## beta-Si3N4 (0001) with 6.0 OH and 6.0 NH groups per nm², MoO2Cl2 adsorbed on a full inhibitor layer of (dimethylamino)trimethylsilane (bound by SiMe3(NMe2) + H* → SiC3H9* + C2H7N; 2.0 per nm²), 1.50 nm² supercell, gas pressure 10 Pa
transition-state theory on HSE06-D3(BJ)//r2SCAN+rVV10 results
remark: not checked against measurements; the slab has a lower form; with estimated vibrations
log10(equilibrium coverage) of the molecularly adsorbed species at 400 °C, as a fraction of sites and with reactions neglected: -9.6

## amorphous SiO2 surface bearing 4.1 OH groups per nm², benzotriazole adsorbed, 1.45 nm² supercell, gas pressure 10 Pa
transition-state theory on optB88-vdW//r2SCAN+rVV10 results
remark: not checked against measurements; one patch of a glass that a learned potential made; the slab has a lower form
log10(equilibrium coverage) of the molecularly adsorbed species at 250 °C, as a fraction of sites and with reactions neglected: -0.1

## TiN(100) (clean surface), tetrakis(dimethylamido)zirconium adsorbed on a full inhibitor layer of butanethiol (bound by BuSH → C4H9S* + ½ H2; 5.6 per nm²), 1.78 nm² supercell, gas pressure 10 Pa
transition-state theory on r2SCAN+rVV10 results
remark: not checked against measurements; the reference layer relaxed to a lower form; with estimated vibrations
log10(equilibrium coverage) of the molecularly adsorbed species at 250 °C, as a fraction of sites and with reactions neglected: -10.5

## bare Ru(0001), diethyl sulfide adsorbed, 1.01 nm² cell, gas at 10 Pa
transition-state theory on optB88-vdW//r2SCAN+rVV10 results
remark: not checked against measurements
log10(equilibrium coverage) of the molecularly adsorbed species at 250 °C, as a fraction of sites and with reactions neglected: 0.0

## amorphous Al2O3 surface bearing 7.2 OH groups per nm², pentanenitrile adsorbed, 1.11 nm² supercell, gas pressure 10 Pa
transition-state theory on rev-vdW-DF2//r2SCAN+rVV10 results
remark: not checked against measurements; one patch of a glass that a learned potential made; the slab has a lower form
log10(equilibrium coverage) of the molecularly adsorbed species at 250 °C, as a fraction of sites and with reactions neglected: -4.1

## clean Cu(111), HfCl4 adsorbed on a full inhibitor layer of acetylacetone (enol) (bound by Hacac → C5H7O2* + ½ H2; 2.7 per nm²), 1.48 nm² supercell, gas pressure 10 Pa
transition-state theory on r2SCAN+rVV10 results
remark: not checked against measurements; the inhibitors move aside, over an unknown barrier; with estimated vibrations
log10(equilibrium coverage) of the molecularly adsorbed species at 250 °C, as a fraction of sites and with reactions neglected: 0.0

## clean W(110), tetrakis(tert-butoxo)hafnium adsorbed on a full inhibitor layer of ethanol (bound by EtOH → C2H5O* + ½ H2; 6.7 per nm²), less one molecule per cell,, 1.48 nm² supercell, gas pressure 10 Pa
transition-state theory on r2SCAN+rVV10 results
remark: not checked against measurements; the reference layer relaxed to a lower form; with estimated vibrations
log10(equilibrium coverage) of the molecularly adsorbed species at 250 °C, as a fraction of sites and with reactions neglected: -8.9